Computed values

O9Sb2Si3 (space group No. 176)
functional: r2SCAN+rVV10
layer exfoliation energy: 45.8 meV Å⁻²
layer exfoliation energy (ΔE_exf): 134 meV/atom
exfoliation energy of the unrelaxed monolayer: 57.9 meV Å⁻²
ionization potential (IP) of the isolated layer: 6.66 eV

Sr6RhN (space group C2/m)
functional: r2SCAN+rVV10
layer exfoliation energy: 47.1 meV Å⁻²
layer exfoliation energy (ΔE_exf): 279 meV/atom
monolayer density of states at the Fermi level: 0.45 per eV per atom
monolayer work function: 2.64 eV
monolayer total magnetic moment: 0.77 μB per formula unit

BaCuNiSr (space group No. 160)
functional: r2SCAN+rVV10
layer exfoliation energy: 42.3 meV Å⁻²
layer exfoliation energy (ΔE_exf): 164 meV/atom
monolayer density of states at the Fermi level: 0.83 per eV per atom
electrostatic potential step across the monolayer: 0.07 eV
monolayer total magnetic moment: 0.53 μB per formula unit

Ce2I2Si (space group No. 164)
functional: r2SCAN+rVV10
layer exfoliation energy: 12.6 meV Å⁻²
layer exfoliation energy (ΔE_exf): 42 meV/atom
monolayer work function: 4.53 eV
monolayer total magnetic moment: 2 μB per formula unit

Al2Mg2SSe4 (space group No. 164)
functional: r2SCAN+rVV10
layer exfoliation energy: 15.0 meV Å⁻²
layer exfoliation energy (ΔE_exf): 21 meV/atom
ionization potential (IP) of the isolated layer: 5.22 eV
monolayer electron affinity: 3.00 eV

Sn2Te3 (space group No. 166)
functional: r2SCAN+rVV10
layer exfoliation energy: 21.3 meV Å⁻²
layer exfoliation energy (ΔE_exf): 66 meV/atom
exfoliation energy E_exf referenced to a more stable stacking sequence: 22.7 meV Å⁻²
monolayer density of states at the Fermi level: 0.51 per eV per atom
monolayer work function: 4.92 eV

ordered Ba0.5Sr0.5Al (space group No. 63)
functional: r2SCAN+rVV10
layer exfoliation energy: 39.0 meV Å⁻²
layer exfoliation energy (ΔE_exf): 174 meV/atom
exfoliation energy E_exf referenced to a more stable stacking sequence: 39.4 meV Å⁻²
monolayer density of states at the Fermi level: 0.85 per eV per atom
monolayer work function: 2.59 eV

AlGeI (space group Cmcm)
functional: r2SCAN+rVV10
layer exfoliation energy: 13.9 meV Å⁻²
layer exfoliation energy (ΔE_exf): 40 meV/atom
ionization potential (IP) of the isolated layer: 4.03 eV
monolayer electron affinity: 3.29 eV

EuI4Sr (space group No. 10)
functional: r2SCAN+rVV10
layer exfoliation energy: 9.6 meV Å⁻²
layer exfoliation energy (ΔE_exf): 62 meV/atom
ionization potential (IP) of the isolated layer: 4.27 eV
monolayer electron affinity: 2.88 eV

AgF11Pd2 (space group No. 72)
functional: r2SCAN+rVV10
layer exfoliation energy: 11.9 meV Å⁻²
layer exfoliation energy (ΔE_exf): 35 meV/atom
ionization potential (IP) of the isolated layer: 9.68 eV
monolayer electron affinity: 9.26 eV

IrS8Sn3 (space group No. 166)
functional: r2SCAN+rVV10
layer exfoliation energy: 19.2 meV Å⁻²
layer exfoliation energy (ΔE_exf): 74 meV/atom
exfoliation energy E_exf referenced to a more stable stacking sequence: 22.3 meV Å⁻²
monolayer density of states at the Fermi level: 0.54 per eV per atom

BiInSe3 (space group No. 36)
functional: r2SCAN+rVV10
layer exfoliation energy: 16.2 meV Å⁻²
layer exfoliation energy (ΔE_exf): 45 meV/atom
exfoliation energy E_exf referenced to a more stable stacking sequence: 17.5 meV Å⁻²

ordered TiI1.5Br0.5 (space group No. 31)
functional: r2SCAN+U+rVV10
layer exfoliation energy: 12.1 meV Å⁻²
layer exfoliation energy (ΔE_exf): 59 meV/atom
electrostatic potential step across the monolayer: 0.01 eV

Nb2PtSe6 (space group No. 12)
functional: r2SCAN+rVV10
layer exfoliation energy: 23.2 meV Å⁻²
layer exfoliation energy (ΔE_exf): 83 meV/atom
monolayer density of states at the Fermi level: 0.20 per eV per atom
single-layer band overlap: 0.55 eV
monolayer work function: 5.27 eV

Ag2CaF12 (space group No. 115)
functional: r2SCAN+rVV10
layer exfoliation energy: 10.5 meV Å⁻²
layer exfoliation energy (ΔE_exf): 25 meV/atom
ionization potential (IP) of the isolated layer: 10.81 eV
monolayer electron affinity: 9.15 eV
out-of-plane distance between a layer's outermost nuclei: 7.18 angstrom

chromium sulfide bromide (CrSBr) (space group No. 59)
functional: r2SCAN+rVV10
layer exfoliation energy: 15.2 meV Å⁻²
layer exfoliation energy (ΔE_exf): 42 meV/atom
ionization potential (IP) of the isolated layer: 6.55 eV
monolayer electron affinity: 5.43 eV

BrH2Lu (space group No. 166)
functional: r2SCAN+rVV10
layer exfoliation energy: 16.0 meV Å⁻²
layer exfoliation energy (ΔE_exf): 23 meV/atom
ionization potential (IP) of the isolated layer: 4.92 eV
monolayer electron affinity: 3.03 eV

BaO3Sn2 (space group No. 29)
functional: r2SCAN+rVV10
layer exfoliation energy: 23.7 meV Å⁻²
layer exfoliation energy (ΔE_exf): 54 meV/atom
exfoliation energy of the unrelaxed monolayer: 31.3 meV Å⁻²
ionization potential (IP) of the isolated layer: 5.37 eV

tellurium dioxide (TeO2) (space group No. 2)
functional: r2SCAN+rVV10
layer exfoliation energy: 32.4 meV Å⁻²
layer exfoliation energy (ΔE_exf): 105 meV/atom
ionization potential (IP) of the isolated layer: 6.15 eV
monolayer electron affinity: 2.80 eV

S5Ta (space group No. 11)
functional: r2SCAN+rVV10
layer exfoliation energy: 18.0 meV Å⁻²
layer exfoliation energy (ΔE_exf): 61 meV/atom
monolayer density of states at the Fermi level: 0.27 per eV per atom
monolayer work function: 4.93 eV
monolayer total magnetic moment: 0.12 μB per formula unit

HfSnSe4 (space group P2/m)
functional: r2SCAN+rVV10
layer exfoliation energy: 17.5 meV Å⁻²
layer exfoliation energy (ΔE_exf): 73 meV/atom
monolayer density of states at the Fermi level: 0.10 per eV per atom
single-layer band overlap: 0.05 eV
monolayer work function: 6.14 eV

GST (Ge2Sb2Te5) (space group No. 164)
functional: r2SCAN+rVV10
layer exfoliation energy: 20.2 meV Å⁻²
layer exfoliation energy (ΔE_exf): 35 meV/atom
ionization potential (IP) of the isolated layer: 4.92 eV

niobium disulfide (NbS2) (space group No. 1), layer: kind 2 of 3
functional: r2SCAN+rVV10
layer exfoliation energy: 22.7 meV Å⁻²
layer exfoliation energy (ΔE_exf): 74 meV/atom
exfoliation energy E_exf referenced to a more stable stacking sequence: 24.6 meV Å⁻²
monolayer density of states at the Fermi level: 0.64 per eV per atom
monolayer work function: 5.45 eV

Bi2RhSe4Br (space group C2/m)
functional: r2SCAN+rVV10
layer exfoliation energy: 36.6 meV Å⁻²
layer exfoliation energy (ΔE_exf): 211 meV/atom
ionization potential (IP) of the isolated layer: 5.34 eV